DFT results

When a Cl atom (bonded to Si, and to Ru of the surface) of intact adsorbed SiMe3Cl on Ru(0001) slab with an ordered (2×2) overlayer of O adatoms in threefold hcp positions (¼ monolayer) (coverage 0.99 per nm²) is calculated with PBEsol ΔSCF on r²SCAN+rVV10 geometries (remark: not checked against measurements; at best metastable, as a reacted form is lower), the core-level Cl 2p3/2 binding-energy shift (relative to Cl bonded to Si in gaseous SiMe3Cl, after adding the adsorbate-free surface's work function) is -0.49 eV.
When the band of the bend of OH bonded to two Al (mixed with the rock of CH3 bonded to Si; the 3rd highest in wavenumber of 3 such; 2 modes per cell) at the reacting site after the step O-H* + SiMe3Cl → O-SiMe3* + HCl on hydroxylated α-Al$_2$O$_3$(0001) with a bridging OH density of 15.3 nm⁻² (1.4 nm² cell) is calculated with r²SCAN+rVV10 (remark: such values missed their lab check in r2SCAN+rVV10; the product may have lower forms), the lower end of the band's harmonic frequency range is 782 cm-1, the highest harmonic frequency in the band is 806 cm-1, the harmonic vibrational wavenumber for light polarised along the surface normal is 783 cm-1 and the harmonic wavenumber for an electric field parallel to the surface is 793 cm-1.
When tetraisopropoxohafnium adsorbed on a full inhibitor layer of bis(dimethylamino)dimethylsilane (bound by SiMe2(NMe2)2 + H* → SiC4H12N* + C2H7N; 2.1 per nm²), less one molecule per cell, on a-SiO$_2$ with a surface OH coverage of 4.1 per nm² (1.45 nm² cell, gas at 10 Pa) is calculated with transition-state theory on optB88-vdW//r²SCAN+rVV10 (remark: not checked against measurements; crowded by its periodic images; one patch of a glass that a learned potential made; the reference layer relaxed to a lower form; the slab has a lower form; with estimated vibrations), the log10(θ) at adsorption-desorption equilibrium for the intact molecule, 250 °C, reactions ignored is -1.2.
We ran r²SCAN + Boltzmann transport with a constant mean free path on Ti$_2$GeC MAX phase (space group #194) (r2SCAN structure) (remark: this method missed its lab check) and found that its apparent carrier conc. n$_{Hall}$ at 295 K (from magnitude of avg. R$_H$) is 3.58 ×10²² cm⁻³ and its μ$_H$/λ at 295 K (mean free path λ in nm) is 1.39 cm2/V·s.
We ran LAK on r²SCAN geometries on GaN:Sn (P63mc, [Sn] = 1.2×10²¹ cm⁻³, 2.78% of Ga sites) (periodic array of neutral dopants, at the undoped r2SCAN lattice, no spin-orbit coupling) (remark: not checked against measurements) and found that its free electrons per dopant is 1.
We ran TASK on r²SCAN+rVV10 geometries on 2H-MoTe2 (P63/mmc) with Nb on 12.5% of the Mo sites (1.6×10²¹ cm⁻³) (bulk layered crystal, periodic array of neutral dopants, at the undoped r2SCAN+rVV10 lattice, no spin-orbit coupling) (remark: not checked against measurements) and found that its energy of the conduction valley at K relative to the band edge (undoped host) is 0.027 eV, its change on doping in the energy of the conduction valley at K relative to the band edge is 0.038 eV, its depth of the valence valley at K below the valence band edge (undoped host) is 0.038 eV and its change on doping in the depth of the valence valley at K below the valence band edge is -0.041 eV.
When antipolar o-HfO$_2$ (Pbca) containing 50 cation% Zr in successively filled adjacent cation layers perpendicular to [010] of the polar phase (stress-free, Hf16Zr16O64 cell) is calculated with HSE06 on r²SCAN+rVV10 geometries (remark: not checked against measurements), the energy relative to the polar o-phase (Pca2_1) is -10.4 meV per formula unit.
We ran rev-vdW-DF2 on Sn-site Ag in free-standing 1T-SnS$_2$ single layer (remark: such values missed their lab check) and found that its acceptor ionization energy (0/-1) is 1.11 eV, its E$_{CBM}$ - E(0/-1) is 0.37 eV, its (0/-1) charge transition level relative to the vacuum level is -5.83 eV, its E(-1/-2) - E$_{VBM}$ is 2.29 eV, its E$_{CBM}$ - E(-1/-2) is -0.80 eV and its (-1/-2) charge transition level relative to the vacuum level is -4.66 eV.
When a Ga atom (bonded to 5 O at 1.88 to 2.11 Å) in amorphous gallium zinc oxide with an atomic Ga:Zn ratio of 5:1 (defect-free, quenched sample 1) is calculated with DFT-r2SCAN (remark: such values missed their lab check; a learned potential made the glass), the ⁷¹Ga quadrupolar coupling constant C_Q is -10.9 MHz and the quadrupolar asymmetry is 0.59.
When an O atom (bonded to 2 In and 2 Zn; 2.71 Å from the defect) at an O vacancy (charge 0; the missing O was bonded to 1 In, 1 Ga and 1 Zn; nearest metals Ga at 1.5 Å, Zn at 1.7 Å, In at 2.3 Å, Zn at 3.0 Å and Zn at 3.2 Å) in amorphous InGaZnO4 of low density (5.24 g/cm³) is calculated with DFT-r2SCAN (remark: such values missed their lab check; a learned potential made the glass; the structure isn't a minimum in HSE06), the ¹⁷O NMR quadrupolar coupling parameter C_Q is -2.11 MHz and the quadrupolar asymmetry is 0.78.
We ran DFT-r2SCAN on N on Si's site next to a vacancy of Si in diamond cubic Si (space group Fd-3m) (in its lowest form at each charge) and found that its E(+1/0) - E$_{VBM}$ is 0.05 eV, its linear pressure coefficient of ε(+1/0) − E$_{VBM}$ is -30 meV/GPa and its rate of change with pressure of E$_C$ − E$_T$ for the (+1/0) level is 12 meV/GPa.
When Mn on Si's site in beta-Si3N4 (space group P63/m) (net spin 2 μB at charge +1 and 3 μB at charge 0) is calculated with DD-r²SCAN (remark: such values missed their lab check), the vertical transition energy for radiative electron capture, initial charge state +1 is 5.22 eV, the vertical excitation energy from the defect level to the CBM, initial charge state 0 is 6.80 eV, the E$_{em}$ for hole capture at q = 0 (vertical, if radiative) is 0.15 eV and the Franck-Condon photoionization energy for hole release from charge +1 is 1.73 eV.
We ran transition-state theory on HSE06-D3(BJ)//r²SCAN+rVV10 on 3-hexyne adsorbed on hydroxylated monoclinic ZrO2(-111), with 4.5 bridging OH per nm² (1.33 nm² cell) (remark: not checked against measurements) and found that its Arrhenius desorption activation energy of the intact molecule at 250 °C is 0.85 eV, its 150 °C rate constant for desorption as the intact molecule, as log10(k/s⁻¹) is 6.9, its 250 °C rate constant for desorption as the intact molecule, as log10(k/s⁻¹) is 8.9, its 350 °C rate constant for desorption as the intact molecule, as log10(k/s⁻¹) is 10.2 and its 450 °C rate constant for desorption as the intact molecule, as log10(k/s⁻¹) is 11.1.
We ran RPBE//rev-vdW-DF2 on CH$_2$OH* dissociation into CH$_2$* and OH* on Rh(211) and found that its forward activation barrier from the adsorbed reactant is 0.74 eV.
When a neutral B atom interacting with a neutral Tl atom in vacuum (lowest electronic state found, head-on collision, by centre-of-mass energy) is calculated with scalar-relativistic LDA (remark: not checked against measurements; lacks spin-orbit coupling, which matters here), the apsis of the collision at 1 eV is 1.615 Å, the apsis of the collision at 3 eV is 1.523 Å, the apsis of the collision at 10 eV is 1.343 Å, the apsis of the collision at 30 eV is 1.119 Å and the apsis of the collision at 100 eV is 0.861 Å.
When the reaction Ir(CH2CHCH2)3* + O* → Ir(CH2CHCH2)2(CH2CCH2)* + OH* on Ir(111) is calculated with harmonic transition-state theory on RPBE//rev-vdW-DF2 (remark: a lower path, on which other bonds change too, may exist), the log10 of the forward rate coefficient in s⁻¹ per surface site at 200 °C, for unit coverages of the reactants is 0.7, the log10 of the forward rate coefficient in s⁻¹ per surface site at 300 °C, for unit coverages of the reactants is 2.8, the log10 of the forward rate coefficient in s⁻¹ per surface site at 400 °C, for unit coverages of the reactants is 4.4 and the log10(k$_{rev}$/s⁻¹) at 300 °C, per site at unit coverages is -9.4.
When the gas-phase reaction Si(NEt2)4 + HF → SiF(NEt2)3 + HNEt2 is calculated with transition-state theory on PBE0-D3(BJ) (remark: not checked against measurements; the barrier from the reactants' complex may be much higher), the log10 of the rate per molecule in s⁻¹ at a co-reactant partial pressure of 100 Pa and 200 °C is -2.7, the log10 of the rate per molecule in s⁻¹ at a co-reactant partial pressure of 100 Pa and 300 °C is -1.8 and the log10 of the rate per molecule in s⁻¹ at a co-reactant partial pressure of 100 Pa and 400 °C is -1.2.
When Sn:Hf$_{0.5}$Zr$_{0.5}$O$_2$, tetragonal P42/nmc, 6.25% cation-site substitution with 3.12% O-site vacancies that are not charge-compensated (stress-free, one quasi-random Hf15Zr15Sn2O62 cell) is calculated with DFT-HSE06 (remark: not checked against measurements; the tetragonal cell is distorted, and is tetragonal only on average), the computed E$_g$ (counting any defect levels) is 3.91 eV.
We ran HSE06 on r²SCAN geometries on the hexagonal stacking inclusion, four layers thick, on (111) in zinc telluride (ZnTe) (space group #216) (both faces together, repeated every 57 Å) (remark: not checked against measurements) and found that its computed band gap of the perfect crystal is 2.238 eV.
We ran CCSD(T)//PBE0-D3(BJ) on the gas-phase reaction GaMe2(NHMe) → GaMe2 + NHMe (remark: not checked against measurements) and found that its bond dissociation energy at 298 K (as an enthalpy) is 369.0 kJ mol⁻¹.
When a Te-on-O substitution in baddeleyite-type hafnium oxide (on the O site with 4 Hf neighbours at a mean 2.20 Å, net spin 1 μB at charge +5 and 0 μB at charge +4, in a metastable form at charge +4) is calculated with HISS (remark: it has rearranged away from the named sites; one charge is never the lowest (negative U); an unsure charge correction; such values missed their lab check), the Franck–Condon relaxation energy in charge state +5 after a vertical transition from charge state +4 is 0.97 eV, the Huang–Rhys factor on the q = +5 potential energy surface, starting from the q = +4 structure is 32, the ħω_eff, charge state q = +5, along the +5/+4 configuration coordinate is 24 meV, the Franck–Condon relaxation energy in charge state +4 after a vertical transition from charge state +5 is 1.03 eV, the Huang–Rhys factor on the q = +4 potential energy surface, starting from the q = +5 structure is 34 and the ħω_eff, charge state q = +4, along the +5/+4 configuration coordinate is 24 meV.
We ran a collision-limit estimate on r²SCAN-D4//PBE0-D3(BJ) with Lindemann falloff on the gas-phase reaction Zr(N(CH3)2)3Cp → Zr(N(CH3)2)3 + Cp (remark: not checked against measurements) and found that its common logarithm of an upper bound to k in s⁻¹ at 300 °C, N$_2$ bath gas at 100 Pa is -14.2.
We ran DFT-r2SCAN on the Si self-interstitial in 4H-silicon carbide (space group #186) (net spin 0 μB at charge +4 and 1 μB at charge +3, in a metastable form at charge +3) (remark: one charge is never the lowest (negative U); an unsure charge correction; the carrier changes its orbital on the way; such barriers missed their lab check, and real ones can be far lower) and found that its classical thermal barrier for hole capture from the 1D configuration-coordinate model, starting charge state +3 is 0.49 eV.
We ran optB88-vdW//rev-vdW-DF2 on an adlayer of atomic F on Ni/Si-terminated NiSi(111) (1.16 nm² cell) (remark: not checked against measurements; the surface itself rearranges; may be far too high, as forms that rebuild the surface were set aside) and found that its E$_{form}$ per adsorbate (mean, 13.8 nm⁻², F$_2$(g) reference) is -3.77 eV.